Simulation summary

r²SCAN gives the (110) face of melilite-type Ca2Ge2O7Zn (GeO termination above 2 O and, on the other side, Ca termination above 2 O) a mean surface energy γ of 1.04 J/m2, a filled surface-state level above Ev of 0.50 eV, an E_CBM − ESS (lowest unoccupied surface state) of 0.43 eV and an isotropic part of the mean tensile surface stress of -0.7 N/m.
r²SCAN gives the (0001) face of Al5Ba5Si in P-6m2 (BaSi termination above Ba and, on the other side, Ba termination above BaAl) a mean surface energy γ of 0.48 J/m2 and an isotropic part of the mean tensile surface stress of 0.4 N/m.
r²SCAN predicts that the (110) face of Al3InP4 in P-43m (InAlP2 termination above P and, on the other side, P termination above 2 Al) has a mean surface energy γ of 0.94 J/m2, an E_CBM − ESS (lowest unoccupied surface state) of 0.47 eV and an isotropic part of the mean tensile surface stress of 0.6 N/m.
r²SCAN predicts that the (110) surface of Sc6Zr2N in C2/c (ending in Sc over Sc and Zr and, on the other side, ending in Sc over Sc2N) has a mean surface energy γ of 1.51 J/m2 and an isotropic part of the mean tensile surface stress of 1.1 N/m.
r²SCAN predicts that the (100) face of Ni3PtSi2 in P4mm (Ni2Si termination above NiPtSi and, on the other side, NiPtSi termination above Ni2Si) has a mean surface energy γ of 1.95 J/m2 and an isotropic part of the mean tensile surface stress of 1.1 N/m.
r²SCAN gives the (01-12) face of Al4Co2Mn in R-3m (Mn termination above Al and, on the other side, Al termination above Al and Co) a mean surface energy γ of 2.04 J/m2 and an isotropic part of the mean tensile surface stress of 1.7 N/m.
r²SCAN predicts that the (100) face of NiPZr4 in P4/mcc (Zr termination above Ni and, on the other side, Zr termination above P) has a mean surface energy γ of 2.08 J/m2 and an isotropic part of the mean tensile surface stress of 1.7 N/m.
r²SCAN predicts that the (0001) face of MnNb4S8 in P63/mmc (Mn termination above 4 S and, on the other side, 4 S termination above 4 Nb) has a mean surface energy γ of 0.53 J/m2 and an isotropic part of the mean tensile surface stress of -0.1 N/m.
r²SCAN predicts that the (001) face of AsCuHfSi in P4/nmm (2 Cu termination above As and, on the other side, As termination above Hf) has a mean surface energy γ of 1.45 J/m2 and an isotropic part of the mean tensile surface stress of 1.8 N/m.
r²SCAN gives the (001) surface of Ba3Y2Cu2PtO10 in C2/m (ending in half a plane of O over Cu and, on the other side, ending in half a plane of O over O) a mean surface energy γ of 1.09 J/m2, a filled surface-state level above Ev of 0.46 eV, an E_CBM − ESS (lowest unoccupied surface state) of 0.55 eV and an isotropic part of the mean tensile surface stress of 0.1 N/m.
r²SCAN predicts that the (111) face of CuHfRhSn in F-43m (Sn termination above Rh and, on the other side, Cu termination above Hf) has a mean surface energy γ of 1.58 J/m2 and an isotropic part of the mean tensile surface stress of 1.3 N/m.
r²SCAN gives the (112) face of alpha-Si3Ta5 in I4/mcm (Si termination above 2 Ta and, on the other side, Ta termination above 4 Si) a mean surface energy γ of 2.42 J/m2 and an isotropic part of the mean tensile surface stress of 2.8 N/m.
r²SCAN predicts that the (100) face of Hf2MnZn in P4/mmm (2 Hf termination above MnZn and, on the other side, MnZn termination above 2 Hf) has a mean surface energy γ of 2.43 J/m2 and an isotropic part of the mean tensile surface stress of 1.9 N/m.
r²SCAN gives the (100) surface of NbMo7 in P4/mmm (ending in 4 Mo over NbMo3 and, on the other side, ending in NbMo3 over 4 Mo) a mean surface energy γ of 2.98 J/m2 and an isotropic part of the mean tensile surface stress of 3.0 N/m.
r²SCAN gives the (101) face of Cu2O5S2Sc2Sr3 in I4/mmm (ScO termination above O and, on the other side, S termination above Cu) a mean surface energy γ of 0.88 J/m2, an E_CBM − ESS (lowest unoccupied surface state) of 0.40 eV and an isotropic part of the mean tensile surface stress of 1.0 N/m.
r2SCAN+rVV10 predicts that the (0001) face of GaSe in P-6m2 (Se termination above Ga) has a mean surface energy γ of 0.13 J/m2, an E_cleav of 16.0 meV/Å² and an isotropic part of the mean tensile surface stress of 0.1 N/m.
r²SCAN predicts that the (100) surface of Y2MnZnC in P4/mmm (ending in YMnC over YZn and, on the other side, ending in YZn over YMnC) has a mean surface energy γ of 1.18 J/m2 and an isotropic part of the mean tensile surface stress of 1.2 N/m.
r²SCAN gives the (0001) face of CuGaPd2Sc4 in R-3m (Cu termination above Sc and, on the other side, Sc termination above Pd) a mean surface energy γ of 1.49 J/m2 and an isotropic part of the mean tensile surface stress of 1.4 N/m.
r²SCAN predicts that the (010) face of AuSnZnZr in Pmmm (ZrZn termination above AuSn and, on the other side, AuSn termination above ZrZn) has a mean surface energy γ of 1.41 J/m2 and an isotropic part of the mean tensile surface stress of 1.5 N/m.
r²SCAN gives the (100) face of Al2O4Pb in Ama2 (AlO termination above O and, on the other side, PbO termination above AlO) a mean surface energy γ of 1.04 J/m2, a filled surface-state level above Ev of 0.76 eV and an isotropic part of the mean tensile surface stress of -0.1 N/m.
r²SCAN predicts that the (001) face of Al2MgRh3 in P4/mmm (Mg termination above Rh and, on the other side, Rh termination above Al) has a mean surface energy γ of 2.00 J/m2 and an isotropic part of the mean tensile surface stress of 0.9 N/m.
r²SCAN gives the (10-11) face of BiNi2O6Sn in R3 (O termination above Ni, O and O and, on the other side, Bi termination above O) a mean surface energy γ of 1.10 J/m2 and an isotropic part of the mean tensile surface stress of 0.1 N/m.
r²SCAN predicts that the (100) face of CaGe3Ni5 in P4/mbm (2 Ni termination above Ni2Ge4 and, on the other side, Ge termination above Ca2Ni4) has a mean surface energy γ of 1.53 J/m2 and an isotropic part of the mean tensile surface stress of 1.7 N/m.
r²SCAN predicts that the (001) face of Al8Au4SiSr in P4mm (a half-occupied layer of Sr termination above Si and, on the other side, a half-occupied layer of Sr termination above Au) has a mean surface energy γ of 1.10 J/m2 and an isotropic part of the mean tensile surface stress of 0.8 N/m.
r²SCAN gives the (11-21) face of FeNiP in P-62m (2 P termination above 2 Fe and, on the other side, NiP termination above Fe) a mean surface energy γ of 1.29 J/m2 and an isotropic part of the mean tensile surface stress of 2.5 N/m.
r2SCAN+rVV10 predicts that the (0001) face of Hg5SeTe4 in R3m (Hg termination above Se and, on the other side, Te termination above Hg, Te, Hg, Te, Hg and Te) has a mean surface energy γ of 0.48 J/m2 and an isotropic part of the mean tensile surface stress of -0.2 N/m.
r²SCAN gives the (100) face of Fe4NbTi in F-43m (2 Fe termination above Nb and, on the other side, Ti termination above 2 Fe) a mean surface energy γ of 2.69 J/m2 and an isotropic part of the mean tensile surface stress of 1.5 N/m.
r²SCAN gives the (001) face of Au2Er5Sb in I4/mcm (Sb termination above 2 Er and, on the other side, 2 Er termination above ErAu2) a mean surface energy γ of 0.98 J/m2 and an isotropic part of the mean tensile surface stress of 0.6 N/m.
r2SCAN+rVV10 gives the (101) surface of Ga2SbAs in I-42d (ending in Sb over Ga and, on the other side, ending in Ga over As) a mean surface energy γ of 1.07 J/m2 and an isotropic part of the mean tensile surface stress of 1.4 N/m.
r²SCAN gives the (101) face of Fe2Ge2Mn in Pmma (Ge termination above MnFe and, on the other side, Ge termination above Fe) a mean surface energy γ of 1.44 J/m2 and an isotropic part of the mean tensile surface stress of 0.9 N/m.
r²SCAN predicts that the (100) surface of AuBe12 in I4/mmm (ending in Be over Be and 4 Be and, on the other side, ending in AuBe4 over Be) has a mean surface energy γ of 1.17 J/m2 and an isotropic part of the mean tensile surface stress of 3.9 N/m.
r²SCAN gives the (103) face of Ag4Cu3F10 in I4/mmm (CuF termination above F and Ag and, on the other side, F termination above Ag) a mean surface energy γ of 0.44 J/m2 and an isotropic part of the mean tensile surface stress of 0.0 N/m.